Calculated properties

Q: What does transition-state theory on r2SCAN+rVV10 give for the reaction C5H5* + H* → CpH (ligand's removal by adsorbed hydrogen; following CpH → C5H5* + H*) on clean aluminum (111) surface (1.10 nm² surface cell) (remark: not checked against measurements)?
A: The log10 k (k in s⁻¹) at 100 °C is 3.3, the log10 k (k in s⁻¹) at 200 °C is 5.2, the log10 k (k in s⁻¹) at 300 °C is 6.5 and the log10 k (k in s⁻¹) at 400 °C is 7.4.

Q: What does DFT-HSE06 give for interstitial vanadium (V, which isn't a vacancy) in rutile GeO2 (space group P42/mnm) (in the lowest form on its migration path) (remark: the supercell may bias an open shell's anisotropy; not checked against measurements)?
A: The minimum eigenvalue of the elastic dipole tensor P(q = +2), electron chemical potential at the VBM (positive for a defect that expands the host) is 12.1 eV, the intermediate principal component of the defect elastic dipole in charge state +2, Fermi energy at the valence-band maximum, positive for a defect that expands the host is 23.5 eV and the largest elastic dipole eigenvalue at charge +2, Fermi energy at the valence-band maximum (positive if the lattice expands) is 39.5 eV.

Q: What does RPBE give for Nb_2/NH-TiN(111) (full NH layer on the next N sites) (lowest-energy geometry found, no chemical reaction with the support) (remark: the same calculation in r2SCAN+rVV10 missed its lab check; rests on an intact structure that is metastable against reacting with the surface; an idealized termination)?
A: The binding energy per atom relative to isolated adatoms (positive = bound) is 0.14 eV, the dissociation energy for loss of one atom as an isolated adatom is 0.29 eV, the formation energy per atom relative to the bulk metal is 2.02 eV and the mean adsorption energy per atom relative to free atoms (positive = exothermic) is 4.37 eV.

Q: What does DFT-r2SCAN give for a vacancy of Ge next to interstitial O in diamond-cubic Ge (space group Fd-3m) (net spin 1 μB at charge -1 and 0 μB at charge -2) (remark: from an extrapolated curve; such barriers missed their lab check, and real ones can be far lower)?
A: The classical hole capture barrier at charge -2 from the configuration coordinate diagram is 0.27 eV.

Task: estimate the DFT-r2SCAN result for an In atom (bonded to 5 O; 3.59 Å from the defect) at an O vacancy (charge 0; the missing O was bonded to 1 In and 2 Ga; nearest metals Ga at 1.5 Å, Ga at 1.7 Å, In at 2.7 Å, Ga at 3.3 Å and Zn at 3.6 Å) in amorphous oxide with a metal composition of In:Ga:Zn = 3:2:1 (remark: not checked against measurements; a learned potential made the glass; with the core hole its sign may differ).
Answer: initial-state indium 1s core-electron binding energy minus its mean value in the film without defects 0.11 eV and initial-state In 1s core-level binding energy shift relative to the same atom in the defect-free structure -0.02 eV

Q: What does LC-ωPBE-D3(BJ)/SMD//B3LYP-D4 give for the aqueous cleavage of the Si-C bond of Si(OH)2F-CH3 (a cluster model of a low-k organosilicate) by F⁻ with NH4⁺ (3 further explicit waters, etchant at 1 mol/L, its parts already together, associative path) (remark: this method missed its lab check)?
A: The free energy of the pre-reaction complex with respect to the isolated reactants at 25 °C is 12.6 kJ mol⁻¹, the free energy of the Si–F bond-forming transition state TS1 relative to the isolated reactants at 25 °C is 40.3 kJ mol⁻¹, the free energy ΔG of the reaction intermediate referenced to infinitely separated reactants (adduct, 25 °C) is 27.4 kJ mol⁻¹, the Gibbs free energy of TS2 (Si–C bond cleavage with H transfer) relative to the separated reactants at 25 °C is 180.6 kJ mol⁻¹ and the relative free energy of the product complex (PC) at 25 °C, with the sum of the isolated reactants set to zero is -79.0 kJ mol⁻¹.

Q: What does r2SCAN molecular dynamics give for one impact of a neutral 35 eV Ar atom on GaN(0001) with three Cl for every four top Ga atoms (normal incidence, impact parameter 1.42 Å to Cl (1.8 Å above the top) and 0.16 Å to Ga (0.1 Å below the top), slab at 0 K, at the instant of peak force on the projectile) (remark: the total energy wasn't well conserved; one trajectory, not a mean)?
A: The instantaneous projectile kinetic energy is 10.80 eV.

Task: estimate the DFT-HSE06 result for C substituting for N paired with Zn substituting for Al (CN–ZnAl) in 2H-aluminum nitride (lowest formation energy configuration for each q) (remark: the pair may not be bound; not checked against measurements).
Answer: defect level E(-1/-2) − Ev, hydrostatic strain with ΔV/V₀ = -1.5% 2.958 eV, defect level E(-1/-2) − Ev, hydrostatic strain with ΔV/V₀ = +1.5% 2.912 eV, thermodynamic transition level ε(-1/-2) relative to the valence band maximum under -2% biaxial strain in the (001) plane 3.090 eV, thermodynamic transition level ε(-1/-2) relative to the valence band maximum under +2% biaxial strain in the (001) plane 2.713 eV, thermodynamic transition level ε(-1/-2) relative to the valence band maximum, uniaxial stress along [100] giving -1% strain 2.972 eV and thermodynamic transition level ε(-1/-2) relative to the valence band maximum, uniaxial stress along [100] giving +1% strain 2.898 eV

Q: What does DFT-PBEsol give for polar orthorhombic (Pca21) ZrO2 with La on 6.25% of the cation sites and compensating vacancies on 1.56% of the O sites ((111) film at +2% biaxial strain, one quasi-random Zr30La2O63 cell, lowest unconstrained path found for polarization reversal in 32 formula units) (remark: not checked against measurements)?
A: The energy barrier to polarisation reversal, ΔEb is 30.1 meV per formula unit.

Q: What does DFT-r2SCAN give for Cd substituting for Si (CdSi) in 4H-silicon carbide (polytype 4H, defect charge -2, Si position with 4-fold C coordination at 1.88-1.89 Å) (remark: such values missed their lab check; the frozen core may make Si's shifts 10 to 20% too large)?
A: The initial-state ΔEB(Si 2p) w.r.t. perfect crystal (avg. of 9 atoms at r = 3.1 Å from defect center, lower-valued of 2 site types at this r) is -0.97 eV and the average initial-state Si 2p core-level shift (CLS, binding-energy scale) from pristine bulk for 3 atoms in the shell 3.1 Å from the defect center, higher in value of the shell's 2 environments is -0.91 eV.

Task: estimate the PBEsol ΔSCF on r2SCAN+rVV10 geometries result for a Hf atom (in C4H13HfN2O; bonded to 2 N and O, and to 2 O of the surface) of the adsorbed product of the step O-Hf(NMe2)3* + H2O → O-Hf(NMe2)2(OH)* + HNMe2 (earlier: Hf(NMe2)4 binds at O-H and loses NMe2 as HNMe2) on a-HfO2 (6.7 OH/nm²) (coverage 0.84 × 10¹⁴ cm⁻²) (remark: its lab check passed, but had no case like this; one small patch, and a learned potential made the glass; its calibration, in a metal, may not carry over; the product may have lower forms; less sure for a transition metal in a compound).
Answer: EB(Hf 4f7/2) (adsorbate-free surface E_vac = 0, calibrated to one experimental line) 19.98 eV

Task: estimate the rev-vdW-DF2 result for Si2Cl6(ads) → SiCl2SiCl3(ads) + Cl(ads) on NbSi2(10-12) (Si termination, F precoverage 13.7 nm⁻²) (surface cell area 1.53 nm²) (remark: this method missed its lab check on clean surfaces' barriers; the surface itself rearranges; may include a further rebuilding of the surface; it binds differently on the clean surface).
Answer: transition-state energy relative to that on the clean surface, both referenced to the gas phase 1.83 eV

Q: What does DD-RSH-CAM give for Ba on Mg's site in MgZnO2 (space group Pmc21) (an ordered alloy)?
A: The 300 K emission peak width (FWHM) for capture of a CBM electron by the +1 charge state is 0.65 eV.

Task: estimate the PBE0-D3(BJ)/SMD//B3LYP-D4 result for the cleavage of the Ge-N bond by aqueous F⁻ in the GeF3-NHGe(OH)3 cluster model of an oxidized Ge nitride surface (with 3 extra explicit water molecules and 1 M etchant, via an associative route) (remark: this method missed its lab check).
Answer: free energy of the Ge–F bond-forming transition state TS1 relative to the isolated reactants at 25 °C 15.1 kJ mol⁻¹, Gibbs free energy at 25 °C of adduct intermediate Int1 referenced to the infinitely separated reactants -45.9 kJ mol⁻¹, free energy of the second transition state (formation of the Ge–O bond) relative to the isolated reactants at 25 °C -26.5 kJ mol⁻¹, ΔG(separated reactants → adduct Int2) at 25 °C -40.2 kJ mol⁻¹, Gibbs free energy of TS3 (3 H transfers) relative to the separated reactants at 25 °C -24.7 kJ mol⁻¹ and G_rel of the 3rd intermediate (adduct, T = 25 °C, zero at isolated reactants) -87.5 kJ mol⁻¹

Q: What does r2SCAN+rVV10 give for GeH4* on bixbyite Y2O3(111) fluorinated with 3.1 bridging F per nm² (associative (non-dissociative) adsorption at 0.52 nm⁻²)?
A: The adsorption-induced deformation energy of the surface is 0.01 eV, the energy cost of distorting the adsorbate from its free geometry to its adsorbed geometry is 0.00 eV, the adsorbate-surface interaction energy relative to the deformed fragments is -0.47 eV, the nonlocal correlation contribution to the adsorption energy (dispersion) is -0.19 eV, the change in vibrational zero-point energy (ZPE) due to adsorption is 0.04 eV and the highest harmonic vibrational frequency of the adsorbate is 2197 cm⁻¹.

Task: estimate the RPBE//rev-vdW-DF2 result for the reaction NH3* → NH2* + H* on Ir(211) precovered with 1.6 hfac per nm² (1.82 nm² cell, hfac: hexafluoroacetylacetonate).
Answer: energy barrier for the surface reaction from the adsorbed initial state 1.21 eV and reverse activation energy relative to the separately adsorbed products 1.44 eV

Q: What does DFT-HSE06 give for a Si vacancy with added 2 H near the interface of pseudomorphic Si0.75Ge0.25 on Si(001) (d_int = 3.4 Å (in Si0.75Ge0.25, from interface #1)) (remark: one site in one model; not checked against measurements)?
A: The ΔE_rxn for passivation at EF = (EC + EV)/2 of Si0.75Ge0.25 (molecular H2 reservoir, negative = exothermic) is -1.34 eV.

Q: What does HSE06-D3(BJ)//r2SCAN+rVV10 give for the reaction In(PEt3)2* + 3 F* → In vacancy + InF3(PEt3)2(g) at a top In atom (originally bonded to 6 F) on InF3 (01-12) (1.17 nm² surface cell) (remark: not checked against measurements; a state may be metastable; crowded by its periodic images)?
A: The energy cost of releasing the etch product from the surface into the gas phase is 3.99 eV.

Q: What does DD-r2SCAN give for Au on a lattice site paired with Sn on a lattice site (AuSi–SnSi) in diamond cubic silicon (total magnetization (μB): 1 for q = 0, 0 for q = -1)?
A: The acceptor level (0/1-) above Ev is 0.77 eV and the acceptor level (0/1-) below Ec is 0.38 eV.

Q: What does PBEsol on r2SCAN geometries give for solute V atoms in iridium dioxide (space group P42/mnm) (chemical-potential range limited by precipitation of the pure elements or by vacancies forming spontaneously, without other compounds as competing phases) (remark: not checked against measurements)?
A: The activation energy for interstitial diffusion at equilibrium under Ir-rich conditions, referenced to the most stable site is 4.81 eV and the activation energy for interstitial diffusion at equilibrium under O-rich conditions, referenced to the most stable site is 7.46 eV.

Q: What does harmonic transition-state theory on optB88-vdW//rev-vdW-DF2 give for cleavage of Co(CH2CHCH2)(CO)3* into Co(CH2CHCH)(CO)3* + H* on a CoSi2(111) slab terminated by Si and pre-covered by 2.7 N(CH3)2 per nm² (surface cell area 1.49 nm²) (remark: the same calculation in rev-vdW-DF2 missed its lab check on clean surfaces' barriers; any barrier to entering the layer is left out; may be too fast, as any rise to the separated fragments isn't counted)?
A: The log10 of the probability of reaction per impinging gas molecule at 300 °C, provided the layer does not block it is -0.6.

Q: What does ωB97X-D3(BJ) give for the gas-phase silyl-transfer TS leading from the reactants ReF6 and Si2Cl6 to the products Re(SiCl3)F5 and SiCl3F (on the doublet potential energy surface)?
A: The distance between the Re and F atoms of the bond being broken is 2.13 angstrom, the Mayer bond index of the breaking Re···F bond is 0.34, the interatomic distance of the Si–Si bond undergoing cleavage is 2.68 angstrom, the Si-Si Mayer bond order (breaking bond) is 0.53, the r(Re–Si) for the bond being formed is 3.09 angstrom and the Mayer bond order (MBO) of the Re–Si bond being formed is 0.26.

Task: estimate the ωB97M-V/SMD//B3LYP-D4 with 12 explicit outer waters result for the solution-phase reaction C6H6O3 + [Ge(OH)6]²⁻ → H2O + [Ge(C6H5O3)(OH)5]²⁻ (solvent: water) (ligand, in any protonation state: maltolate) (remark: not checked against measurements, and ωB97M-V/SMD's mean absolute error on binding constants is 2.5 log units).
Answer: log K at 25 °C 3.6 and ΔrG° at 25 °C -20.4 kJ mol⁻¹

Q: What does PBEsol + Kubo-Greenwood give for randomly placed Zr vacancies in Zr2Si (space group I4/mcm) (6.2 per 100 lattice sites, or 9% of the Zr sites, begun with parallel moments, atoms at rest, averaged over directions, two spin channels in parallel) (remark: spin mixing could raise it; from only one cell; not fully relaxed; relaxed without spin)?
A: The residual electrical resistivity is 135 μΩ-cm and the residual electrical resistivity normalized by defect concentration is 22 μΩ cm per % of sites.

Task: estimate the r2SCAN on HSE06 geometries result for Ni on Si's site in zinc-blende SiGe (space group F-43m) (an ordered alloy, charge -1, spin 1/2, about Cs symmetry, nucleus: Si with 4 Ge at 2.40 to 2.43 Å, 3.96 Å from the atom with the most spin, mean of 2 alike) (remark: not the lowest state that a search found; not HSE06's ground state).
Answer: Voronoi spin population of the atom -0.005 electrons

Task: estimate the binary-encounter-Bethe (BEB) theory on Hartree-Fock orbitals with an ωB97M-V threshold result for gaseous PbOCl (name: chlorooxolead) (remark: this method missed its lab check; too low, as an outer core shell is left out).
Answer: peak electron-impact total ionization cross section (TICS) 8.18 Å²

Task: estimate the HSE06 (relaxed in HSE06) + transition-state theory with r2SCAN prefactors result for H interstitial in amorphous Ga-Zn-O (Ga:Zn = 5:1) (sample #5, 174 atoms) (remark: a learned potential made the glass; the activation energy is too high, to judge by measurements).
Answer: log10 of the diffusion pre-exponential factor D0 in cm²/s, charge state +1, 100 to 400 °C -1.8

Task: estimate the r2SCAN+rVV10 result for an unsupported 5-cation-layer Hf0.5Zr0.5O2 (100) slab cleaved from the tetragonal P42/nmc phase (indexed with a = 3.6 Å, b = 3.6 Å, c = 5.2 Å, alternating Hf/Zr layers, no adsorbates) (remark: not checked against measurements; it may have no barrier to the lower form; only metastable).
Answer: E_surf (mean of both faces) 1.90 J/m², energy with respect to the bulk monoclinic (P21/c) phase 972.9 meV per cation, ΔE above the lowest-energy configuration found for the same film 64 meV per cation and abs(E_vac(top face) − E_vac(bottom face)) 0.00 eV

Task: estimate the BEEF-vdW on rev-vdW-DF2 geometries result for an ordered monolayer of the aminosilane C8H21NSi (O-H* + R-SiMe2(NMe2) → O-SiMe2R* + HNMe2, R = butyl) on hydroxylated wurtzite ZnO(0001), with 5.6 bridging OH per nm² (coverage 2.22 molecules nm⁻², 2 per surface cell) (remark: not checked against measurements; the polar slab has an unscreened field).
Answer: average reaction energy per adsorbate (uncoated surface and gas as reference, negative = favourable) -0.98 eV

Q: What does HSE06 ΔSCF on r2SCAN+rVV10 geometries give for a Cl atom (in Cl3Ti; bonded to Ti; one of 3 alike) of the adsorbed product of the step O-H* + TiCl4 → O-TiCl3* + HCl on a-Al2O3 (7.2 OH/nm²) (coverage 0.90 × 10¹⁴ cm⁻²) (remark: its lab check passed, but had no case like this; one small patch, and a learned potential made the glass; the surface is metastable, as it has a lower form; the product may have lower forms)?
A: The EB(Cl 2p3/2) (adsorbate-free surface E_vac = 0, calibrated to one experimental line) is 204.21 eV.

Q: What does r2SCAN+rVV10 give for Al at the coincidence interface of Ir(111) with two sheets of graphene (most stable site, one solute atom per 0.83 nm², matched at 13:16 surface cells, rotated by 13.9°, graphene strained by -0.5% and -0.5%) (remark: an idealized interface, with no sites tried inside the graphene)?
A: The d_min(Al-Ir) at the Al solute is 2.72 angstrom, the d_min(Al-C) at the Al solute is 3.56 angstrom, the net atomic charge of the Al solute (Bader) is 2.02 e and the volume of the Voronoi polyhedron around the Al solute is 17.9 Å^3.

Task: estimate the HISS result for Zn substituting for Zr (ZnZr) in baddeleyite (zirconium dioxide) (total magnetization (μB): 2 for q = +2, 1 for q = +1) (remark: the same atoms are lower as another defect; one charge is never the lowest (negative U)).
Answer: mass-weighted structural difference ΔQ = (Σ mi ΔR_i²)^½ between charge states +2 and +1 4.67 amu^½ Å and maximum atomic displacement between charge states +2 and +1 0.50 angstrom